Simulation summary

- RuCp(CO)2Me/purge/O2/purge sequence for thermal Ru ALD on Ru(0001), doses: 10 Pa for 2 s then 100 Pa for 10 s, with 5 s purges: a mean-field microkinetic model on optB88-vdW//rev-vdW-DF2 (worse than guessing on published processes) (remark: this model missed its lab check; the model has no sink for the precursor's carbon, so any that stays limits growth) ALD window lower temperature limit, 50–400 °C scan 250 °C